First-principles data

Crystal, Space group, System, Method, Result
A15 AlV3, -, "substitutional silver impurity at the aluminum site (Ag(Al)), 25% Ag", DFT (PBEsol), lattice parameter a 4.763 angstrom; ⟨d⟩ from the doped site to its 12 NNs 2.734 angstrom; change in cell volume per atom 0.725 %
InMg2SbN4, Pmn2_1, "substitutional bismuth impurity at the magnesium site (BiMg), 1 in 8", r2SCAN meta-GGA, lattice parameter a 6.921 angstrom; unit-cell edge length b 6.039 angstrom; length of lattice vector c 5.561 angstrom; ⟨d⟩ from the doped site to its 4 NNs 2.354 angstrom; change in cell volume per atom 4.337 %
CdI2-type silicon disulfide, -, "substitutional selenium impurity at the silicon site (SeSi), 1 in 9", r2SCAN+D3(BJ), lattice parameter a 3.302 angstrom; length of lattice vector c 5.857 angstrom; ⟨d⟩ from the doped site to its 6 NNs 2.447 angstrom; change in cell volume per atom 2.166 %
Ni3Sc2Si, P6_3/mmc, -, r2SCAN meta-GGA, lattice parameter a 4.967 angstrom; length of lattice vector c 7.649 angstrom
ZnY2Sb4, P-4m2, -, r2SCAN meta-GGA, lattice parameter a 4.281 angstrom; length of lattice vector c 10.09 angstrom
Pd2Pt3Fe4, C2/m, -, r2SCAN meta-GGA, lattice parameter a 8.437 angstrom; unit-cell edge length b 3.888 angstrom; length of lattice vector c 7.992 angstrom; ρ 13.42 g cm⁻³; mean distance to the closest neighbouring atom 2.603 angstrom; conventional unit-cell parameter β 105.4 deg
Al3Ag7, P-1, "substitutional tin impurity at the aluminum site (SnAl) (next to 12 Ag), 1 in 9", r2SCAN meta-GGA, lattice parameter a 4.118 angstrom; unit-cell edge length b 5.719 angstrom; length of lattice vector c 7.650 angstrom; ⟨d⟩ from the doped site to its 12 NNs 2.947 angstrom; change in cell volume per atom 1.754 %
Ru2Cl5I, Amm2, "Sn substituting for Ru, 1 in 8", r2SCAN+rVV10, lattice parameter a 5.812 angstrom; unit-cell edge length b 10.73 angstrom; length of lattice vector c 6.461 angstrom; ⟨d⟩ from the doped site to its 8 NNs 2.668 angstrom; change in cell volume per atom 4.043 %
YCaSe2, R-3m, -, r2SCAN meta-GGA, lattice parameter a 4.095 angstrom; length of lattice vector c 20.44 angstrom
Ga3Zr5, -, "(101)-oriented film, about 7 Å thick", DFT (PBEsol), lattice parameter a 10.79 angstrom; unit-cell edge length b 12.03 angstrom; mean distance to the closest neighbouring atom 2.773 angstrom; z_max − z_min of the atomic positions 5.695 angstrom
SnZnY2, P-1, "substitutional arsenic impurity at the tin site (AsSn), 1 in 8", r2SCAN meta-GGA, lattice parameter a 4.193 angstrom; unit-cell edge length b 5.968 angstrom; length of lattice vector c 8.578 angstrom; ⟨d⟩ from the doped site to its 2 NNs 2.706 angstrom; change in cell volume per atom -1.471 %
In5Ba3, P6_3/mmc, -, r2SCAN meta-GGA, lattice parameter a 6.386 angstrom; length of lattice vector c 15.46 angstrom